DFT results

Task: estimate the PW91 result for Co3CdO4 in Pm-3m (remark: not the ground state).
Answer: total magnetic moment per atom 1.09 μ_B/atom